Cd4I3Br3Cl2, freestanding sheet / r2SCAN (remark: doubtful) / E_vac − E_VBM 6.77 eV
BAs, point defect Ge_B in a sheet, 1/16 substitution / PBEsol (remark: doubtful) / E_vac − E_VBM 4.97 eV
SnSSe (space group P3m1, #156), freestanding sheet, layer count 2 / PBE+D3(BJ) / E_vac − E_VBM 5.95 eV
CdO (space group F-43m, #216), (110) surface plane, t_film = 10.8 Å / PBEsol / E_vac − E_VBM 5.77 eV